DFT results

r2SCAN with spin–orbit coupling run on Sr₂CaAs₂ (Ibam) finished: Seebeck coefficient at zero doping and 900 K with 1/τ(E) ∝ DOS(E) = -397 μV K⁻¹
r2SCAN run on PbEr2S4 (Pnma) finished: ε_inf = 7.09, refraction index = 2.66, optical birefringence = 0.032, sub-bandgap reflectance = 0.206, electronic polarisability = 27.0 Å³ per formula unit, highest polar LO phonon frequency = 342 cm^-1
r2SCAN with spin–orbit coupling run on Pb2Ti3O8 (C2/m), holes finished: absolute Seebeck coefficient S(T = 300 K) at doping level N = 1e+18 cm⁻³ = 464 μV K⁻¹, absolute Seebeck coefficient S(T = 300 K) at doping level N = 1e+19 cm⁻³ = 269 μV K⁻¹, absolute Seebeck coefficient S(T = 300 K) at doping level N = 1e+20 cm⁻³ = 104 μV K⁻¹, absolute Seebeck coefficient S(T = 300 K) at doping level N = 1e+21 cm⁻³ = 27 μV K⁻¹
r2SCAN run on Ca₂SeS (P4/mmm), T = 300 K finished: lattice thermal conductivity κ_L in the a direction = 13 W/(m·K), lattice contribution to the b-axis thermal conductivity = 13 W/(m·K), c-axis phonon thermal conductivity k_ph = 11 W/(m·K)